According to r2SCAN meta-GGA, a neutral Pt_Ni center in Pt₄Ni₃ (#146) (supercell of 28 atoms) has a density of states within about 0.4 eV of the Fermi level of 1.028 states/eV per atom, a spin polarisation near the Fermi level of -49.81 %, a net spin moment of the cell of 16.11 μB and a largest spin moment on one atom of 1.017 μB. According to optB86b-vdW, a Bi_Mn center in thortveitite-type Mn₂P₂O₇ (substituted fraction x = 1/8) (remark: not the ground state) has a net spin moment of the cell of 36 μB and a largest spin moment on one atom of 4.521 μB. According to r2SCAN meta-GGA, Pt₂Ni₂Cu₅Al (#5) has a volume of 12.3 Å³ per atom. At the HISS level, a sheet of PdN2O6 (P21/c) (2 layers) shows a calculated smallest direct gap of 4.772 eV and a hole mass (harmonic mean over directions) of 2.526 m_e. According to HSEsol, the (10-10) surface of La3RuIn (P63/mmc) (13.0 Å film) has a density of states within about 0.2 eV of the Fermi level of 0.539 states/eV per atom. According to HSE06 hybrid DFT, Ti5CN4 (I4/mmm) has a density of states within about 0.2 eV of the Fermi level of 0.310 states/eV per atom. According to r2SCAN meta-GGA, a neutral Rhᵢ center in Na₂LiRhCl₆ (#146) (30-atom supercell, elemental reference states) has a formation energy of 2.15 eV. According to r2SCAN meta-GGA, a Mg_Sc center (site 4 of 4) in Sc₄GaAl₃N₈ (#8) (substituted fraction x = 1/8) has a substitution energy of 3.75 eV. At the DFT (PBEsol) level, YNp₃H₈ (#221) (remark: doubtful: the average over energy may be far from the value at the Fermi level itself, and can even change the other way) shows a density of states within about 0.4 eV of the Fermi level of 1.131 states/eV per atom. According to PET-OMat-S (machine-learned potential), the (101) surface of AuCu4 (I4/mmm) (10.7 Å film) has a surface energy of 1.33 J/m². Experiment gives Cu0.8Au0.2 (alloy) a mean surface energy of 1.16 J/m² (1123 K). At the DFT (PBEsol) level, a (110)-oriented surface of NiMoO₄ (#63) (9.4 Å thick film) shows a magnetic moment of 0.33 μB per atom. At the r2SCAN meta-GGA level, SrAgIn₂Sn (#107) shows a formation energy of -0.43 eV per atom. According to HSE12s, Au₃Ag₂In (#187) has a density of states within about 0.4 eV of the Fermi level of 0.244 states/eV per atom. According to DFT-LDA, a 2D slab of CdBr₂ (#186) (4 monolayers) has an ionization energy of 7.39 eV. At the EAM (force field) level, NiCu₂ (#164) shows a volume of 11.6 Å³ per atom. According to r2SCAN meta-GGA, the (010) surface of K2Ag2GeSe4 (Fddd) (10.2 Å film) has an ionization energy of 5.30 eV. According to r2SCAN meta-GGA, a (100)-oriented surface of AlSb (#136) (7.5 Å thick film) has a surface energy of 0.21 J/m². According to HSE06 hybrid DFT, Pd₅AuAl₆ (#10) has a density of states within about 0.4 eV of the Fermi level of 0.242 states/eV per atom. At the r2SCAN meta-GGA level, a H_O center (next to 1 Ni and 2 W) in wolframite-type NiWO₄ (H doping level: 6.25%) (remark: not the ground state) shows a net spin moment of the cell of 7 μB and a largest spin moment on one atom of 1.635 μB. According to r2SCAN meta-GGA, a Ru_Ni center (site 4 of 5) in NbNi₁₄Zn (#123) (substituted fraction x = 1/28) has a substitution energy of 0.52 eV. According to r2SCAN meta-GGA, Zr4C2NO (R-3m) has a density of states within about 0.4 eV of the Fermi level of 0.288 states/eV per atom. According to HSE06 hybrid DFT, Sn₄Si₉C (#8) has a volume of 21.6 Å³ per atom. According to r2SCAN meta-GGA, Ca substituting for La in MgLa2Si2 (P4/mbm) (1 in 12) has a density of states within about 0.4 eV of the Fermi level of 0.388 states/eV per atom. At the OFR2 level, a Pt_Sn center in ordered chalcopyrite ZnSnP₂ (substituted fraction x = 1/10) (remark: doubtful: it includes the strain energy of another functional's geometry) shows a substitution energy of 1.09 eV.